When LiSn (space group P4/mmm) is calculated with r²SCAN+rVV10, the volumetric mass density is 5.10 g/cc, the ΔE vs. competing phases is -21 meV/atom, the cohesive energy of the solid is 2.89 eV atom⁻¹ and the Fermi-level density of states is 0.30 per eV per atom.
When NaMgN (space group P4/nmm) is calculated with optB86b-vdW, the volumetric mass density is 2.46 g/cc.
When Na2Si(O2)3 (space group P321) is calculated with DFT (r2SCAN), the volumetric mass density is 2.65 g/cc, the ΔE vs. competing phases is 432 meV/atom and the cohesive energy of the solid is 3.93 eV atom⁻¹.
When HgPd2Se3 (space group P-3m1) is calculated with DFT (r2SCAN), the volumetric mass density is 8.50 g/cc, the ΔE vs. competing phases is -23 meV/atom, the cohesive energy of the solid is 3.08 eV atom⁻¹ and the Fermi-level density of states is 0.14 per eV per atom.
When Cu2GeTe3 (copper germanium telluride) (space group Imm2) is calculated with r²SCAN, for the best-conducting or the mean polarisation, the first plasmon energy Ep (best-conducting or mean polarisation) is 16.23 eV.
When NbMo2Al (space group P42/mmc) is calculated with DFT (r2SCAN), the volume per atom is 15.8 Å³/atom.
When chalcopyrite silver aluminum sulfide is calculated with DFT (r2SCAN), the magnetic moment per atom is 0.00 μB/atom.
We ran rev-vdW-DF2 on TaS (tantalum monosulfide) (space group P-6m2) and found that its volume per atom is 15.3 Å³/atom.
We ran the learned potential PET-MAD, at its own relaxed structure and not DFT's on Th3Be2Si3F (space group P-62m) and found that its volume V after geometry optimisation with a machine-learned force field is 19.92 Å³/atom, its MLFF-predicted E_form after MLFF relaxation is -1.122 eV atom⁻¹ and its MLIP energy above competing phases (MLIP-relaxed structures) is 86 meV/atom.
We ran DFT (r2SCAN) on skutterudite BaRu4Sb12 and found that its volume per atom is 24.3 Å³/atom.
When antiperovskite Cr3GaN (space group Pm-3m) (spin-unpolarized) is calculated with DFT (r2SCAN), the theoretical band-gap energy is 0.00 eV.
When LaZnPO (space group P4/nmm) is calculated with DFT (r2SCAN) (remark: without LO-TO splitting), the top zone-centre optical mode is 456 cm-1.